Calculated properties

Within r2SCAN, InAlP2 (space group P-4m2) in which Si replaces 6.25% of the Al atoms (6.8×10²⁰ cm⁻³) (ordered-alloy model without spin-orbit coupling, periodic arrangement of neutral dopant atoms, undoped bulk r2SCAN cell dimensions) (remark: the same calculation in HSE06 missed its lab check; the sampled k-points may miss some valleys) is found to have an optical mass m_opt with the donors replaced by host atoms and jellium at the same free-electron count of 0.427 m₀ and an unscreened ħω_p (undoped host, same electron count, jellium background) of 1.48 eV.